Computed values

With PBEsol on r2SCAN+rVV10 geometries, we obtain for perovskite-type BaTiO3 in which sodium replaces 1 of the barium atoms and niobium replaces 1 of the titanium atoms in 8 formula units (single SQS realization in space group R3m, no external stress, a ≤ b ≤ c in the pseudocubic frame) (remark: this method missed its lab check) an optical permittivity along a of 5.89, an optical permittivity along b of 5.89 and an optical permittivity along c of 5.89. Calculations on perovskite-type SrZrO3 in which gallium replaces 1 of the zirconium atoms and fluorine replaces 1 of the oxygen atoms in 8 formula units (lowest-energy configuration found, zero stress, space group P1, pseudocubic axes with a ≤ b ≤ c) with GGA-PBEsol (remark: the same calculation in PBEsol on the r2SCAN+rVV10 structure missed its lab check) yield an optical permittivity along a of 4.56, an optical permittivity along b of 4.57 and an optical permittivity along c of 4.46. With PBEsol on r2SCAN+rVV10 geometries, we obtain for perovskite BaZrO3 with 2 substitutional La_Ba and 1 V_Ba in 8 formula units (lowest-energy ordering sampled, stress-free Pm structure, pseudocubic axes labeled so that a ≤ b ≤ c) (remark: this method missed its lab check) an optical permittivity along a of 4.92, an optical permittivity along b of 4.92 and an optical permittivity along c of 4.95. Calculations on Cd-doped rock-salt MgO (4 Cd replacing Mg in 16 formula units) (SQS, no configurational averaging, zero stress, space group: P1, pseudocubic axes: a ≤ b ≤ c) with PBEsol on r2SCAN+rVV10 geometries (remark: this method missed its lab check) yield an optical permittivity along a of 3.84, an optical permittivity along b of 3.85 and an optical permittivity along c of 3.95. With PBEsol on r2SCAN+rVV10 geometries, we obtain for La/P co-substituted anatase TiO2 with 1 La and 1 P on the Ti sublattice per 16 f.u. (lowest-energy configuration found, zero stress, space group P1, axes of the ideal anatase cell with a ≤ b) (remark: this method missed its lab check) an optical permittivity along a of 6.39, an optical permittivity along b of 5.88 and an optical permittivity along c of 5.57. Calculations on (La, Cl) co-doped anatase TiO2 (1 La_Ti + 1 Cl_O in 16 f.u.) (lowest-energy configuration found, zero stress, space group P1, axes of the ideal anatase cell with a ≤ b) with GGA-PBEsol (remark: the same calculation in PBEsol on the r2SCAN+rVV10 structure missed its lab check) yield an optical permittivity along a of 6.06, an optical permittivity along b of 5.87 and an optical permittivity along c of 5.56. With LDA, we obtain for Ba-doped rock-salt CaO (1 Ba replacing Ca in 16 formula units) (σ = 0, SG Im-3m, axes labelled so that a_pc ≤ b_pc ≤ c_pc) (remark: the same calculation in PBEsol on the r2SCAN+rVV10 structure missed its lab check) an optical permittivity along a of 3.93, an optical permittivity along b of 3.93 and an optical permittivity along c of 3.93. Calculations on rutile TiO2 with 1 La for Ti and 1 V for Ti in 16 formula units (lowest arrangement found, stress-free, space group P1, the ideal rutile cell's axes a ≤ b) with LDA (remark: the same calculation in PBEsol on the r2SCAN+rVV10 structure missed its lab check; the rutile cell is partly reconstructed; the rutile cell can't hold a distortion that may lower it) yield an optical permittivity along a of 7.08, an optical permittivity along b of 7.06 and an optical permittivity along c of 8.32. With PBEsol on r2SCAN+rVV10 geometries, we obtain for perovskite BaZrO3 with 6 Zr replaced by Sn in a supercell of 8 formula units (single SQS realization in space group P4/mmm, no external stress, a ≤ b ≤ c in the pseudocubic frame) (remark: this method missed its lab check) an optical permittivity along a of 4.78, an optical permittivity along b of 4.78 and an optical permittivity along c of 4.75. With GGA-PBEsol, we obtain for (P, N) co-doped rutile TiO2 with 1 P replacing Ti and 1 N replacing O in 16 formula units (stress-free Cm structure, most stable atomic arrangement found, ideal rutile cell setting (a ≤ b)) (remark: the same calculation in PBEsol on the r2SCAN+rVV10 structure missed its lab check; the rutile cell is partly reconstructed; the rutile cell can't hold a distortion that may lower it) an optical permittivity along a of 6.53, an optical permittivity along b of 6.48 and an optical permittivity along c of 7.84. Calculations on the 8-formula-unit perovskite SrHfO3 cell containing 1 Bi and 1 Na in place of Sr atoms (lowest-energy ordering sampled, stress-free Pm structure, pseudocubic axes labeled so that a ≤ b ≤ c) with LDA (remark: the same calculation in PBEsol on the r2SCAN+rVV10 structure missed its lab check; functionals give different space groups) yield an optical permittivity along a of 4.70, an optical permittivity along b of 4.64 and an optical permittivity along c of 4.64. Calculations on perovskite SrZrO3 with 1 Sr replaced by Cd in a supercell of 8 formula units (unstressed, Pm symmetry, axes ordered a ≤ b ≤ c (pseudocubic)) with PBEsol on r2SCAN+rVV10 geometries (remark: this method missed its lab check) yield an optical permittivity along a of 4.74, an optical permittivity along b of 4.84 and an optical permittivity along c of 4.75. With LDA, we obtain for perovskite-type SrTiO3 in which bismuth replaces 1 of the strontium atoms and scandium replaces 1 of the titanium atoms in 8 formula units (one quasi-random cell, stress-free, space group R3, pseudocubic axes a ≤ b ≤ c) (remark: the same calculation in PBEsol on the r2SCAN+rVV10 structure missed its lab check) an optical permittivity along a of 5.97, an optical permittivity along b of 5.97 and an optical permittivity along c of 5.97. Calculations on perovskite-type SrTiO3 in which barium replaces 1 of the strontium atoms and zirconium replaces 1 of the titanium atoms in 8 formula units (one quasi-random cell, stress-free, space group R3, pseudocubic axes a ≤ b ≤ c) with GGA-PBEsol (remark: the same calculation in PBEsol on the r2SCAN+rVV10 structure missed its lab check) yield an optical permittivity along a of 5.78, an optical permittivity along b of 5.78 and an optical permittivity along c of 5.78. With GGA-PBEsol, we obtain for Nd/Ta co-substituted anatase TiO2 with 1 Nd and 1 Ta on the Ti sublattice per 16 f.u. (lowest-energy configuration found, zero stress, space group P1, axes of the ideal anatase cell with a ≤ b) (remark: the same calculation in PBEsol on the r2SCAN+rVV10 structure missed its lab check) an optical permittivity along a of 6.32, an optical permittivity along b of 6.33 and an optical permittivity along c of 5.77.